Relaxed structures from a DFT study of these cases:
- an O vacancy with 2 N in place of 2 O beside it near the interface of amorphous HfO2 on amorphous Al2O3
- an O vacancy near the interface of amorphous HfO2 on amorphous Al2O3

They can include metastable forms and reference structures, such as a clean host or a free molecule. Learned potentials proposed many of the starting structures, and made any amorphous part.

A periodic cell (Al52Hf40N2O155, charge -2), relaxed in r2SCAN:
249
Lattice="11 0 0 0 11 0 0 0 23.3476" pbc="T T T"
Al 1.379 1.524 0
Al 3.327 7.144 0.009
O 0.756 4.541 0.138
Hf 0.031 6.583 0.173
Hf 4.724 2.254 0.435
O 9.702 3.099 0.541
Hf 1.389 9.441 0.51
O 3.71 5.438 0.563
O 2.538 0.198 0.732
Hf 8.249 1.824 0.843
O 1.729 7.447 1.148
Hf 8.139 9.035 1.089
Hf 4.362 9.955 1.096
O 10.096 8.225 1.199
O 4.466 7.778 1.34
O 7.356 5.427 1.521
O 8.675 10.982 1.517
O 1.002 1.944 1.734
O 6.344 9.825 1.81
O 5.115 3.756 1.912
O 10.14 5.668 2.041
O 4.488 1.273 2.118
Hf 0.088 3.79 2.137
Hf 5.122 5.79 2.05
O 1.007 9.646 2.567
O 7.161 1.791 2.68
Hf 2.448 0.77 2.885
Hf 2.764 8.213 2.938
O 1.655 4.399 3.04
O 3.673 10.108 3.044
Hf 8.383 5.292 3.242
Hf 10.636 8.16 3.225
O 8.384 8.973 3.212
O 3.762 6.431 3.402
Hf 7.293 10.856 3.374
O 9.525 3.499 3.493
O 6.505 6.467 3.634
Hf 5.269 2.692 3.66
O 1.159 7.035 3.701
O 3.428 1.977 4.203
O 7.094 3.975 4.267
O 9.301 6.889 4.293
O 8.922 0.498 4.483
O 1.23 0.843 4.51
O 4.491 4.371 4.479
Hf 2.408 5.389 4.575
Hf 7.362 7.938 4.791
O 6.314 9.752 4.783
Hf 8.358 2.474 4.951
O 2.977 8.533 5.021
O 6.389 1.557 5.124
O 10.659 9.039 5.066
Hf 10.707 0.026 5.489
O 1.81 3.627 5.594
Hf 5.553 5.623 5.681
O 7.6 6.058 5.922
O 5.622 7.636 5.908
O 4.05 0.302 6.045
Hf 4.431 9.306 5.962
Hf 2.526 1.704 6.128
O 1.108 6.125 6.114
O 10.179 2.03 6.17
O 9.877 5.093 6.235
Hf 10.247 7.177 6.293
O 3.637 5.912 6.42
O 8.454 8.504 6.403
O 7.968 3.109 6.848
O 1.29 0.013 6.89
O 4.266 2.861 6.925
Hf 0.537 4.173 7.028
Hf 5.572 1.247 7.12
O 9.759 10.581 7.433
O 7.611 0.752 7.539
Hf 8.21 5.006 7.502
O 0.633 8.168 7.487
O 6.126 5.027 7.607
Hf 2.401 6.975 7.675
Hf 7.747 9.771 7.72
O 5.719 10.162 7.667
O 1.479 2.474 7.837
O 3.526 8.743 7.846
Hf 9.305 1.722 8.055
O 9.291 6.709 8.188
O 9.92 3.764 8.415
Hf 0.518 9.975 8.423
O 1.36 5.345 8.456
O 3.689 0.868 8.568
Hf 4.729 3.963 8.616
O 5.874 2.293 8.891
O 3.913 5.893 9.143
O 10.862 0.83 9.387
Hf 4.188 10.067 9.361
O 8.325 9.179 9.501
Hf 2.072 1.714 9.637
O 3.105 3.538 9.752
O 5.7 8.553 9.84
O 2.014 10.4 9.753
O 2.151 7.361 9.942
O 8.72 2.13 9.976
O 10.89 8.696 10.048
Hf 9.418 7.355 10.107
O 8.109 5.219 10.307
Hf 2.051 5.239 10.364
O 5.831 10.974 10.405
O 0.801 3.579 10.461
Hf 9.69 3.903 10.465
Hf 4.336 7.251 10.597
O 5.607 3.974 10.664
Hf 5.596 1.913 10.935
O 10.709 5.947 10.928
Hf 7.091 9.544 11.137
O 3.689 1.451 11.198
O 3.589 9.076 11.18
Hf 10.058 0.862 11.361
Hf 1.494 8.979 11.404
Al 6.696 5.046 11.466
O 1.222 1.366 11.605
O 5.937 6.645 11.645
O 8.307 7.739 11.736
O 8.175 0.157 11.819
O 3.29 6.009 11.9
N 9.999 2.811 12.157
Al 0.852 3.065 12.222
O 10.919 10.115 12.163
Al 2.757 1.133 12.694
O 6.452 2.012 12.737
Al 0.061 6.14 12.699
O 1.247 7.454 12.793
O 1.13 4.753 12.851
Al 7.075 7.11 12.989
O 6.551 8.985 13.008
O 2.102 10.413 13.181
N 7.07 5.088 13.29
Al 8.075 1.362 13.359
O 2.246 2.736 13.38
O 4.247 0.577 13.641
O 9.677 5.893 13.634
Al 2.886 6.589 13.553
O 9.783 0.733 13.703
Al 0.304 10.671 13.885
O 3.539 8.206 14.038
Al 8.641 4.554 14.069
Al 3.54 9.99 14.238
O 4.556 5.979 14.339
Al 5.588 1.421 14.413
O 8.576 2.812 14.421
O 7.068 0.392 14.511
Al 1.676 4.024 14.611
Al 5.779 4.79 14.648
Al 6.845 9.651 14.643
O 6.77 7.337 14.832
O 0.837 1.156 14.925
Al 10.224 2.107 14.905
O 5.434 3.093 15.029
O 2.121 5.779 15.017
Al 4.894 7.601 15.083
O 10.909 3.828 15.198
O 10.829 9.62 15.219
O 5.194 9.497 15.34
O 8.254 9.184 15.612
O 8.452 5.256 15.81
O 2.976 10.7 15.752
Al 2.208 1.287 16.026
O 2.473 3.13 15.963
Al 8.233 7.358 15.973
O 10.002 7.105 16.243
O 9.654 1.193 16.333
O 5.191 1.023 16.405
Al 10.308 5.208 16.355
Al 9.353 10.403 16.354
Al 0.107 8.457 16.51
O 4.37 7.374 16.743
Al 5.546 2.715 16.828
O 5.945 4.822 16.785
Al 2.338 6.235 16.77
Al 4.436 10.428 16.864
O 1.692 7.915 17.112
O 7.294 2.805 17.28
Al 7.714 4.581 17.291
O 0.789 5.484 17.266
O 7.388 7.303 17.547
Al 8.517 1.608 17.576
O 10.399 9.703 17.64
O 2.554 1.495 17.731
O 8.049 10.927 17.682
Al 2.635 3.341 17.753
O 9.671 4.328 17.855
O 3.252 5.164 17.858
Al 5.654 7.771 17.876
O 5.662 9.546 18.029
O 3.122 10.084 18.174
O 4.487 3.141 18.261
Al 4.979 5.002 18.351
Al 2.245 8.665 18.629
O 1.241 3.524 18.905
Al 7.091 10.147 18.914
Al 0.221 5.033 18.956
O 7.698 5.102 18.99
O 9.153 2.066 19.122
O 5.384 6.601 19.141
Al 10.798 10.375 19.237
Al 2.773 0.493 19.259
Al 8.085 6.95 19.276
O 9.829 6.8 19.38
O 0.958 0.629 19.572
Al 8.892 3.845 19.561
O 0.786 8.967 19.623
O 7.788 8.776 19.731
O 1.224 6.238 19.86
O 3.169 7.914 19.891
O 5.414 4.411 20.146
O 6.808 0.45 20.154
O 2.85 2.011 20.242
Al 1.091 2.325 20.207
Al 4.073 3.219 20.378
Al 0.076 7.51 20.358
O 9.581 10.834 20.392
O 10.345 4.238 20.506
O 3.861 10.643 20.54
Al 8.373 1.304 20.571
Al 2.762 6.303 20.742
O 7.936 3.081 20.891
Al 5.745 6.034 20.918
O 7.357 6.798 20.959
O 3.062 4.519 21.117
Al 4.066 8.866 21.137
Al 5.371 0.24 21.309
O 5.146 2.247 21.43
Al 7.35 8.505 21.544
O 5.765 9.338 21.483
Al 6.468 3.45 21.682
O 4.38 6.931 21.691
O 0.541 2.442 21.912
O 10.959 7.97 22.057
Al 9.759 10.702 22.148
O 8.684 1.096 22.332
Al 10.382 3.877 22.341
O 6.333 5.053 22.379
O 1.973 6.349 22.356
O 8.547 9.488 22.469
O 9.405 5.486 22.713
O 3.147 8.928 22.706
O 0.295 0.003 22.938
Al 2.51 4.56 22.881
O 5.123 0.352 23.07
Al 7.706 5.881 23.149
O 2.853 2.795 23.241
O 6.69 2.683 23.335
O 7.266 7.595 23.322

A periodic cell (Al52Hf40N2O155, charge -1, net moment 1 μB), relaxed in r2SCAN:
249
Lattice="11 0 0 0 11 0 0 0 23.3476" pbc="T T T"
Al 3.311 7.166 0.005
O 0.767 4.528 0.145
Hf 0.058 6.561 0.226
Hf 4.704 2.325 0.447
Hf 1.183 9.491 0.371
O 9.686 3.086 0.513
O 3.757 5.457 0.516
O 2.413 0.161 0.564
O 7.157 7.293 0.61
Hf 8.179 1.851 0.831
Hf 4.52 10.003 0.961
O 1.763 7.579 1.145
Hf 8.098 8.966 1.12
O 10.101 8.258 1.158
O 4.43 7.835 1.313
O 8.615 10.994 1.493
O 7.485 4.988 1.581
O 0.991 1.94 1.692
O 6.324 9.85 1.778
Hf 5.331 5.827 1.867
O 4.4 1.188 2.017
O 5.066 3.776 1.959
O 10.215 5.691 2.028
Hf 0.076 3.784 2.148
O 0.938 9.762 2.405
O 7.049 1.765 2.615
O 3.48 9.951 2.657
Hf 2.343 0.716 2.782
O 1.653 4.383 3.038
Hf 2.885 8.016 3.048
Hf 10.669 8.205 3.18
O 8.417 9.003 3.188
Hf 8.4 5.244 3.338
O 3.889 6.293 3.312
Hf 7.345 10.889 3.395
O 9.537 3.478 3.523
O 6.587 6.45 3.499
Hf 5.251 2.633 3.666
O 1.218 7.084 3.688
O 3.436 1.837 4.142
O 9.38 6.913 4.229
O 7.073 3.957 4.34
O 8.94 0.527 4.48
O 1.221 0.813 4.452
O 4.472 4.238 4.594
Hf 2.539 5.197 4.616
O 6.307 9.719 4.715
Hf 7.411 7.916 4.755
O 3.139 8.54 4.934
Hf 8.372 2.483 5.045
O 10.74 9.078 4.986
O 6.424 1.518 5.105
Hf 10.734 0.038 5.496
O 1.853 3.522 5.572
Hf 5.654 5.536 5.67
O 7.678 6.042 5.824
O 5.689 7.566 5.852
O 4.116 0.229 6.029
Hf 4.556 9.249 6.036
Hf 2.577 1.615 6.121
O 1.227 6.037 6.076
O 10.224 2.034 6.172
O 9.96 5.062 6.19
Hf 10.405 7.153 6.193
O 8.516 8.57 6.273
O 3.729 5.881 6.417
O 1.341 10.983 6.847
O 4.285 2.785 6.947
O 8.021 3.131 6.898
Hf 0.574 4.109 7.026
Hf 5.604 1.194 7.139
O 0.813 8.165 7.38
O 9.829 10.558 7.427
O 7.672 0.742 7.472
Hf 8.328 5.058 7.55
O 6.187 4.976 7.553
Hf 2.476 6.902 7.701
Hf 7.855 9.758 7.672
O 5.813 10.092 7.66
O 1.535 2.411 7.818
O 3.616 8.674 7.848
O 9.479 6.874 7.967
Hf 9.354 1.724 8.071
O 9.989 3.736 8.416
O 1.395 5.295 8.444
Hf 0.573 9.907 8.409
O 3.767 0.782 8.575
Hf 4.775 3.963 8.617
O 5.927 2.274 8.865
O 3.972 5.863 9.155
O 10.902 0.807 9.363
Hf 4.23 9.971 9.404
O 8.344 9.131 9.46
Hf 2.126 1.669 9.621
O 8.295 5.412 9.646
O 3.098 3.514 9.719
O 2.057 10.35 9.737
O 8.694 2.111 9.942
O 2.167 7.29 9.937
O 5.723 8.473 9.916
Hf 9.376 7.26 9.997
O 10.921 8.664 9.987
Hf 2.026 5.191 10.376
O 5.87 10.909 10.388
O 0.732 3.596 10.493
Hf 9.566 3.898 10.492
O 5.598 3.935 10.646
Hf 4.393 7.143 10.671
Hf 5.65 1.853 10.846
O 10.644 5.938 10.948
Hf 7.156 9.486 11.136
O 3.742 1.436 11.174
O 3.59 8.988 11.188
Hf 10.102 0.797 11.31
Hf 1.491 8.918 11.38
O 1.268 1.358 11.566
O 5.987 6.471 11.691
O 8.288 7.671 11.669
O 8.206 0.138 11.803
Al 6.645 4.784 11.751
O 3.251 5.955 11.95
N 9.968 2.666 12.166
Al 0.804 3.036 12.222
O 10.959 10.1 12.169
O 6.534 2.135 12.646
Al 2.776 1.161 12.672
Al 10.97 6.144 12.715
O 1.207 7.432 12.794
O 0.997 4.727 12.904
Al 7.1 7.048 13.019
O 6.586 8.961 13.004
O 2.142 10.455 13.199
Al 8.188 1.41 13.297
O 2.247 2.767 13.35
N 6.93 5.045 13.547
O 4.294 0.645 13.616
O 9.539 5.936 13.62
Al 2.847 6.614 13.583
O 9.77 0.663 13.807
Al 0.339 10.682 13.893
O 3.534 8.236 14.031
Al 5.674 1.573 14.144
Al 8.569 4.567 14.16
Al 3.586 10.042 14.246
O 7.036 0.469 14.439
O 8.593 2.816 14.442
O 4.481 5.975 14.433
Al 1.628 4.061 14.597
Al 6.834 9.713 14.62
O 0.857 1.201 14.904
Al 10.238 2.123 14.918
Al 5.666 4.776 14.891
O 6.753 7.375 14.863
O 2.042 5.825 15.027
Al 4.881 7.628 15.081
O 5.402 2.987 15.192
O 10.866 9.648 15.242
O 10.887 3.859 15.253
O 5.185 9.538 15.329
O 8.246 9.247 15.604
O 3.041 10.809 15.75
O 8.47 5.262 15.887
Al 2.206 1.354 16.018
O 2.468 3.195 15.953
Al 8.217 7.421 15.978
O 9.979 7.14 16.266
Al 9.375 10.472 16.312
O 9.724 1.262 16.391
Al 10.298 5.236 16.404
Al 0.081 8.488 16.533
O 4.312 7.398 16.739
O 5.911 4.912 16.826
Al 2.327 6.289 16.767
Al 4.388 10.405 16.936
O 5.263 0.901 17.008
Al 5.553 2.573 16.991
O 1.657 7.948 17.143
O 0.782 5.531 17.307
O 7.296 2.894 17.369
Al 7.669 4.681 17.357
O 7.364 7.281 17.55
O 8.031 0.014 17.611
Al 8.54 1.685 17.578
O 10.354 9.735 17.645
O 2.489 1.57 17.733
Al 2.591 3.406 17.743
O 3.222 5.213 17.875
Al 5.62 7.736 17.86
O 9.681 4.41 17.958
O 5.57 9.475 18.037
O 3.024 10.116 18.184
O 4.45 3.211 18.353
Al 4.936 5.04 18.387
Al 2.175 8.699 18.659
Al 6.968 10.269 18.748
O 1.235 3.571 18.934
Al 0.223 5.055 18.985
O 7.683 5.171 19.076
Al 2.71 0.542 19.234
O 9.153 2.092 19.154
O 5.348 6.626 19.176
Al 10.727 10.414 19.238
Al 8.034 7.016 19.301
O 9.747 6.955 19.534
O 0.889 0.67 19.567
Al 8.886 3.883 19.597
O 7.68 8.893 19.579
O 0.737 9.031 19.663
O 1.156 6.291 19.918
O 3.103 7.954 19.93
O 6.735 0.477 20.099
Al 1.049 2.347 20.2
O 5.411 4.464 20.234
O 2.804 2.027 20.266
Al 4.036 3.247 20.337
Al 0.057 7.597 20.442
O 9.484 10.82 20.403
O 10.343 4.256 20.549
O 3.805 10.677 20.54
Al 8.3 1.328 20.553
Al 2.722 6.332 20.751
O 7.91 3.106 20.906
Al 5.734 6.109 20.979
O 7.279 6.993 21.028
O 3.031 4.554 21.1
Al 3.993 8.927 21.149
Al 5.303 0.355 21.257
Al 7.26 8.726 21.279
O 5.111 2.279 21.395
Al 6.42 3.518 21.648
O 5.677 9.407 21.575
O 4.339 6.991 21.714
O 0.508 2.422 21.913
Al 9.559 10.653 22.149
O 0.095 8.113 22.163
O 8.485 1.03 22.326
Al 10.392 3.878 22.352
O 6.383 5.12 22.422
O 1.949 6.354 22.391
O 8.422 9.331 22.462
O 9.446 5.546 22.724
O 3.112 8.982 22.776
Al 2.519 4.575 22.873
O 0.086 10.971 22.923
O 5.154 0.436 23.034
O 2.834 2.811 23.224
Al 1.355 1.554 23.3
O 6.639 2.743 23.305
Al 7.777 5.755 23.328

A periodic cell (Al52Hf40N2O155), relaxed in r2SCAN:
249
Lattice="11 0 0 0 11 0 0 0 23.3476" pbc="T T T"
O 0.77 4.528 0.139
Hf 0.063 6.565 0.196
Hf 4.719 2.342 0.444
Hf 1.187 9.481 0.38
O 9.693 3.087 0.513
O 3.758 5.46 0.516
O 2.42 0.154 0.588
O 7.149 7.307 0.601
Hf 8.199 1.839 0.814
Hf 4.534 10.002 0.95
O 1.769 7.558 1.133
Hf 8.119 8.965 1.123
O 10.129 8.268 1.158
O 4.428 7.849 1.301
O 8.63 10.986 1.5
O 7.498 5.019 1.562
O 0.997 1.935 1.697
O 6.338 9.856 1.779
Hf 5.335 5.845 1.856
O 4.42 1.224 2.025
O 5.095 3.795 1.952
O 10.239 5.726 2.044
Hf 0.096 3.788 2.131
O 0.997 9.692 2.437
O 7.086 1.775 2.62
O 3.531 9.979 2.67
Hf 2.376 0.732 2.789
O 1.68 4.369 3.018
Hf 2.893 8.053 3.033
Hf 10.696 8.128 3.183
O 8.425 8.98 3.193
Hf 8.409 5.241 3.307
O 3.907 6.326 3.306
Hf 7.362 10.89 3.382
O 9.561 3.489 3.518
O 6.603 6.452 3.528
Hf 5.27 2.657 3.66
O 1.27 7.04 3.683
O 3.451 1.865 4.148
O 7.099 3.96 4.33
O 9.386 6.893 4.27
O 8.965 0.52 4.472
O 1.244 0.81 4.46
O 4.484 4.27 4.572
Hf 2.525 5.243 4.58
O 6.357 9.729 4.745
Hf 7.428 7.92 4.764
O 3.139 8.564 4.932
Hf 8.397 2.479 5.019
O 10.744 9.042 4.987
O 6.45 1.527 5.103
Hf 10.749 0.013 5.476
O 1.867 3.552 5.567
Hf 5.633 5.565 5.663
O 7.674 6.029 5.872
O 5.699 7.589 5.859
O 4.133 0.255 6.018
Hf 4.558 9.276 6.028
Hf 2.592 1.636 6.119
O 1.186 6.066 6.064
O 10.228 2.031 6.176
O 9.929 5.072 6.23
Hf 10.327 7.148 6.257
O 8.535 8.511 6.342
O 3.71 5.926 6.381
O 1.353 10.986 6.849
O 4.321 2.821 6.911
O 8.012 3.116 6.89
Hf 0.587 4.129 7.004
Hf 5.634 1.227 7.128
O 0.72 8.156 7.43
O 9.834 10.563 7.418
O 7.689 0.747 7.512
Hf 8.274 5.018 7.533
O 6.18 5.022 7.583
Hf 2.455 6.939 7.665
Hf 7.843 9.765 7.686
O 5.807 10.137 7.651
O 1.535 2.44 7.82
O 3.591 8.719 7.837
Hf 9.379 1.714 8.078
O 9.371 6.745 8.129
O 9.994 3.756 8.408
O 1.401 5.319 8.425
Hf 0.588 9.955 8.407
O 3.739 0.846 8.532
Hf 4.781 3.941 8.594
O 5.926 2.274 8.884
O 3.959 5.877 9.111
O 10.91 0.814 9.383
Hf 4.233 10.067 9.376
O 8.376 9.185 9.476
Hf 2.118 1.704 9.635
O 3.161 3.524 9.728
O 2.066 10.405 9.739
O 5.734 8.566 9.828
O 2.191 7.345 9.901
O 8.782 2.144 9.979
O 10.948 8.697 10.017
O 8.157 5.241 10.105
Hf 9.47 7.367 10.062
Hf 2.11 5.229 10.334
O 5.862 10.981 10.395
O 0.858 3.583 10.454
Hf 9.764 3.922 10.458
O 5.664 3.978 10.625
Hf 4.366 7.254 10.565
Hf 5.636 1.914 10.941
O 10.709 5.942 10.93
Hf 7.137 9.56 11.111
O 3.728 1.442 11.189
O 3.616 9.068 11.168
Al 6.789 5.094 11.302
Hf 10.087 0.889 11.371
Hf 1.525 8.993 11.406
O 1.264 1.38 11.609
O 5.983 6.651 11.582
O 8.351 7.729 11.685
O 8.187 0.192 11.804
O 3.319 6.008 11.865
O 10.946 10.126 12.147
N 10.058 2.845 12.155
Al 0.909 3.084 12.228
Al 2.795 1.145 12.701
Al 0.068 6.149 12.702
O 6.453 2.043 12.754
O 1.266 7.458 12.768
O 1.157 4.777 12.868
Al 7.123 7.121 12.934
O 6.602 8.992 12.972
N 7.174 5.079 13.126
O 2.134 10.407 13.165
Al 8.07 1.365 13.365
O 2.31 2.771 13.375
Al 2.879 6.59 13.515
O 4.269 0.592 13.656
O 9.793 0.743 13.685
O 9.697 5.927 13.668
Al 0.327 10.681 13.873
O 3.564 8.187 14.014
Al 8.673 4.565 14.079
Al 5.742 4.677 14.197
O 4.591 5.945 14.226
Al 3.569 9.98 14.231
O 8.592 2.821 14.401
O 7.073 0.396 14.521
Al 5.589 1.429 14.483
Al 1.7 4.056 14.621
Al 6.848 9.646 14.623
O 6.785 7.326 14.774
O 0.865 1.188 14.875
Al 10.245 2.128 14.875
O 5.484 3.154 15.011
O 2.171 5.802 15.021
Al 4.919 7.551 15.04
O 10.919 3.851 15.207
O 10.831 9.64 15.211
O 5.189 9.503 15.309
O 8.246 9.178 15.611
O 2.975 10.724 15.732
O 8.429 5.255 15.827
Al 2.212 1.317 16.011
O 2.503 3.162 15.971
Al 8.227 7.345 15.952
O 9.702 1.218 16.318
O 9.995 7.111 16.262
Al 9.352 10.426 16.314
O 5.168 1.124 16.413
Al 10.313 5.233 16.37
Al 0.095 8.472 16.508
O 4.362 7.318 16.7
Al 2.385 6.273 16.775
Al 4.407 10.483 16.838
Al 5.557 2.858 16.865
O 5.883 4.767 17.021
O 1.685 7.942 17.118
O 7.331 2.859 17.292
Al 7.652 4.668 17.344
O 0.818 5.504 17.259
Al 8.556 1.666 17.54
O 7.352 7.249 17.517
O 10.362 9.715 17.627
O 8.027 10.998 17.605
O 2.513 1.516 17.727
Al 2.622 3.363 17.765
Al 5.631 7.768 17.844
O 9.703 4.411 17.919
O 3.224 5.207 17.949
O 5.605 9.562 17.936
O 3.098 10.118 18.172
O 4.421 3.146 18.392
Al 4.935 5.048 18.479
Al 2.212 8.708 18.628
Al 7.005 10.242 18.767
O 1.24 3.528 18.913
Al 0.257 5.022 18.94
O 9.16 2.075 19.124
O 7.723 5.157 19.079
Al 2.707 0.518 19.249
O 5.389 6.678 19.2
Al 10.736 10.393 19.22
Al 8.015 6.982 19.303
O 9.725 7.009 19.529
O 0.883 0.656 19.56
Al 8.907 3.867 19.575
O 7.609 8.836 19.586
O 0.77 9.026 19.635
O 1.143 6.274 19.893
O 3.111 7.939 19.911
O 6.736 0.462 20.089
Al 1.04 2.332 20.205
O 5.401 4.479 20.238
O 2.791 1.999 20.29
Al 4.03 3.22 20.327
Al 0.062 7.599 20.415
O 9.473 10.783 20.373
Al 8.307 1.319 20.535
O 10.363 4.23 20.529
O 3.813 10.658 20.543
Al 2.709 6.315 20.726
O 7.916 3.093 20.883
Al 5.732 6.116 21.002
O 3.028 4.54 21.091
O 7.303 6.958 21.082
Al 3.991 8.907 21.152
Al 5.306 0.345 21.261
Al 7.253 8.695 21.309
O 5.122 2.274 21.383
Al 6.431 3.51 21.638
O 5.676 9.397 21.603
O 4.333 6.994 21.718
O 0.508 2.41 21.92
O 0.099 8.113 22.142
Al 9.578 10.633 22.124
O 8.513 1.02 22.307
Al 10.396 3.871 22.341
O 6.36 5.102 22.434
O 1.947 6.346 22.371
O 8.431 9.324 22.461
O 9.45 5.538 22.716
O 3.099 8.982 22.771
Al 2.524 4.571 22.865
O 0.096 10.957 22.917
O 5.157 0.446 23.037
O 2.842 2.809 23.228
Al 1.366 1.547 23.304
O 6.66 2.73 23.294
Al 7.771 5.777 23.288
Al 3.302 7.163 23.345
